1. tetragonal WPtGe [P4/nmm]: PBEsol (remark: without LO-TO splitting) top zone-centre optical mode 192 cm⁻¹
2. tetragonal Mg2CdZnO4 [P-4m2], uniaxial [001] strain of -0.5%: optPBE-vdW average volume per atom 13.3 Å³/atom
3. Nb2C [P-3m1], +2.4% biaxial strain in the (10-10) plane, other dimensions held: LAK density of states within about 0.2 eV of the Fermi energy 0.287 states/eV per atom, average band velocity magnitude at EF 3.728 10⁵ m/s, strain energy per atom 24.27 meV per atom, direction-averaged in-plane stress σip (positive for tension) 10.99 GPa
4. tetradymite (Bi2Te2S), uniaxial [11-20] strain of -3%: LDA lowest optical-branch frequency at the BZ center (negative for an imaginary mode) 43.30 cm⁻¹
5. tetragonal Zn3SnSeTe3 [P4/mmm]: OFR2 average volume per atom 24.0 Å³/atom
6. tetragonal BaCuSiGe2 [I4mm]: HSE06 (remark: doubtful: it includes the strain energy of another functional's geometry) formation enthalpy -0.32 eV/atom
7. tetragonal TiPd5P [P4/mmm]: LDA (VWN) density of states within about 0.2 eV of the Fermi energy 0.590 states/eV per atom
8. NaDyS2 [R-3m], +1% biaxial strain in the (11-20) plane: PBEsol lowest optical-branch frequency at the BZ center (negative for an imaginary mode) 113.8 cm⁻¹